Computed values

Ca<sub>2</sub>Sn<sub>3</sub>O<sub>8</sub> (C2/m), gap: HSE06 / the Bethe-Salpeter equation (on r2SCAN's bands, from HSE06's gap) / first bright exciton energy (based on the HSE06 gap) 4.20 eV
n = 2 Ruddlesden–Popper Sr<sub>3</sub>Ti<sub>2</sub>O<sub>7</sub>, gap: HSE06 / the Bethe-Salpeter equation (on r2SCAN's bands, from HSE06's gap) / first bright exciton energy (based on the HSE06 gap) 3.41 eV
CsLaTe<sub>2</sub> (R-3m), gap: HSE06 / the Bethe-Salpeter equation (on r2SCAN's bands, from HSE06's gap) / first bright exciton energy (based on the HSE06 gap) 2.47 eV
KCd(CO3)F (P-6c2), gap: HSE06 / the Bethe-Salpeter equation (on r2SCAN's bands, from HSE06's gap) / first bright exciton energy (based on the HSE06 gap) 4.86 eV
zincblende magnesium monosulfide, gap: HSE06 / the Bethe-Salpeter equation (on r2SCAN's bands, from HSE06's gap) / first bright exciton energy (based on the HSE06 gap) 4.29 eV
double perovskite Sr<sub>2</sub>CaTeO<sub>6</sub>, gap: HSE06 / the Bethe-Salpeter equation (on r2SCAN's bands, from HSE06's gap) / first bright exciton energy (based on the HSE06 gap) 5.20 eV
SnXe<sub>7</sub>I<sub>8</sub>F<sub>56</sub> (C2/m), gap: HSE06 / the Bethe-Salpeter equation (on r2SCAN's bands, from HSE06's gap) / first bright exciton energy (based on the HSE06 gap) 3.41 eV
Mg<sub>2</sub>ZnO<sub>3</sub> (P-3m1), gap: HSE06 / the Bethe-Salpeter equation (on r2SCAN's bands, from HSE06's gap) / first bright exciton energy (based on the HSE06 gap) 4.96 eV